First-principles data

* cubic BaNi4Sn12 (space group Im-3): DFT (r2SCAN) ρ_calc 7.52 g/cm³, formation energy with respect to competing phases 43 meV/atom, cohesive energy (E_coh) 3.69 eV atom⁻¹, DOS at the Fermi level 0.45 per eV per atom
* monoclinic Pb2CoWO6 (space group C2/m): r²SCAN+rVV10 ρ_calc 9.96 g/cm³, formation energy with respect to competing phases 17 meV/atom, cohesive energy (E_coh) 5.39 eV atom⁻¹
* orthorhombic Gd2Os (space group Pnma): r²SCAN+rVV10 ρ_calc 11.69 g/cm³, formation energy with respect to competing phases 60 meV/atom, cohesive energy (E_coh) 5.84 eV atom⁻¹, DOS at the Fermi level 0.70 per eV per atom
* Ag24FeP7Te32 (space group P1): r²SCAN+rVV10 ρ_calc 6.24 g/cm³, formation energy with respect to competing phases 108 meV/atom, cohesive energy (E_coh) 2.87 eV atom⁻¹, DOS at the Fermi level 0.10 per eV per atom
* tetragonal DyMg2In3 (space group P4/mmm): DFT (r2SCAN) ρ_calc 6.50 g/cm³, formation energy with respect to competing phases 103 meV/atom, DOS at the Fermi level 0.43 per eV per atom
* AgMg2GaS4 (space group Pmn21): r²SCAN+rVV10 ρ_calc 3.35 g/cm³, formation energy with respect to competing phases 27 meV/atom, cohesive energy (E_coh) 3.90 eV atom⁻¹
* tetragonal Nb3Mo5 (space group P4/mmm): DFT (r2SCAN) ρ_calc 9.58 g/cm³, formation energy with respect to competing phases -2 meV/atom, cohesive energy (E_coh) 6.06 eV atom⁻¹, DOS at the Fermi level 0.45 per eV per atom
* tetragonal Y5SbTe4 (space group I4/mmm): r²SCAN+rVV10 ρ_calc 6.13 g/cm³, formation energy with respect to competing phases 22 meV/atom, cohesive energy (E_coh) 4.99 eV atom⁻¹, DOS at the Fermi level 0.45 per eV per atom
* tetragonal LaAu5Zn (space group I-4m2): DFT (r2SCAN) ρ_calc 14.40 g/cm³, formation energy with respect to competing phases 3 meV/atom, cohesive energy (E_coh) 3.73 eV atom⁻¹, DOS at the Fermi level 0.36 per eV per atom
* Ba24CrHf5O36 (space group P-1): r²SCANh ρ_calc 6.72 g/cm³, formation energy with respect to competing phases 67 meV/atom
* Sm8IrPd7Sb16 (space group I-4m2): DFT (r2SCAN) ρ_calc 8.78 g/cm³, formation energy with respect to competing phases 77 meV/atom, DOS at the Fermi level 0.57 per eV per atom
* triclinic Ba16Zr3Ti12RuO48 (space group P1): DFT (r2SCAN) ρ_calc 6.09 g/cm³, formation energy with respect to competing phases 3 meV/atom, cohesive energy (E_coh) 6.46 eV atom⁻¹